Within HSE06 hybrid DFT, MgLa$_2$SiO$_6$ (I4/m) (+1.2% biaxial strain in the (001) plane) is found to have a calculated minimum direct energy gap of 5.186 eV, an elastic strain energy of 3.232 meV atom⁻¹ and a mean biaxial stress (tension positive) of 4.117 GPa.

Within r2SCAN meta-GGA, Y2PtAu (P4/mmm) (on the lattice of Ca2PtAu) is found to have a direction-averaged Drude plasma frequency of 6.295 eV, an intraband plasma energy for polarisation parallel to the basal plane of 6.366 eV, a Drude plasma frequency for light polarized along c of 6.151 eV, a ⟨ρλ⟩ (orientational average) of 9.319 10⁻¹⁶ Ω m², a basal-plane ρλ of 9.018 10⁻¹⁶ Ω m² and a ρ$_{0λ}$ along c of 9.988 10⁻¹⁶ Ω m².

ZrTe$_2$S$_6$ (C2/m) (-1% biaxial strain in the (001) plane) was studied in rVV10 (remark: without LO-TO splitting), where its highest phonon wavenumber at q = 0 (without LO–TO splitting) equals 298 cm-1.

Within r2SCAN+rVV10, BaCdH$_2$O$_2$At$_2$ (Cm) (remark: doubtful: it includes the strain energy of another functional's geometry) is found to have a ΔE$_f$ of -1.5 eV atom⁻¹.

Within vdW-DF-cx, Mo4CuPt3 (Amm2) is found to have a near-Fermi-level density of states (DOS, window half-width ≈ 0.2 eV) of 0.676 states/eV per atom.

Ti$_2$Rh$_2$SbAs (P-4m2) was studied in DFT (PBEsol), where its ΔE$_f$ equals -0.9 eV atom⁻¹.

MgAg$_2$GeSe$_4$ (I-42m) was studied in GW (G0W0 from r2SCAN), where its calculated minimum direct energy gap equals 1.265 eV.

Mg$_2$ZnO$_3$ (magnesium zinc oxide) (I4/mmm) (-0.8% uniaxial strain along [001]) was studied in DFT (PBEsol), where its elastic strain energy equals 0.502 meV atom⁻¹ and its uniaxial tensile stress (negative in compression) equals -1.829 GPa.

Within DD-r2SCANH, Mg$_2$GeSiN$_4$ (I-4) is found to have a calculated minimum direct energy gap of 5.763 eV.

TaMo$_2$SiC$_4$ (P3m1) was studied in DFT (PBEsol), where its softest optical mode frequency at q = 0 (negative if unstable) equals 80.48 cm-1, its e-ph resistivity at 300 K (I ∥ ab) equals 31.59 μΩ-cm, its phonon-limited electrical resistivity ρ$_c$ at 300 K equals 177.9 μΩ-cm, its electron-phonon interaction constant lambda equals 0.472 and its electronic mean free path at T = 300 K equals 6.112 nm.

intermetallic LuTi$_2$Ga$_4$ (I4/mmm) (+2.4% uniaxial strain along [001]) was studied in rMS-RPBEl, where its near-Fermi-level density of states (DOS, window half-width ≈ 0.2 eV) equals 0.804 states/eV per atom, its elastic strain energy equals 5.263 meV atom⁻¹ and its uniaxial tensile stress (negative in compression) equals 3.862 GPa.

Al$_8$P$_3$As$_4$Sb (Pm) was studied in PET-OMAD-S (machine-learned potential), where its atomic volume equals 23 Å3/atom.

Sc2O (P4/nmm) was studied in r2SCAN meta-GGA, where its atomic volume equals 15 Å3/atom.

Within r2SCAN meta-GGA, BaNiF$_6$ (barium nickel fluoride) (R-3) is found to have an electron effective mass of 2.85 m_0.

W$_2$RhC (tungsten rhodium carbide) (P6$_3$/mmc) was studied in MACE-MPA-0 (machine-learned potential), where its elastic constant C$_{44}$ equals 126.1 GPa, its VRH Poisson's ratio equals 0.318, its isotropic aggregate V$_P$ equals 4.899 km s⁻¹, its shear sound speed (polycrystalline) equals 2.531 km s⁻¹ and its θ$_D$^el equals 361.8 K.

Within MACE-MPA-0 (machine-learned potential), Li$_2$TaNb$_5$O$_{16}$ (lithium tantalum niobium oxide) (P1) is found to have a frequency of the highest optical mode at Γ in the computed cell of 848.9 cm-1 and a ΔE$_{mix}$ vs. C2/c LiTa$_3$O$_8$ and C2/c LiNb$_3$O$_8$ of 0.542 meV atom⁻¹.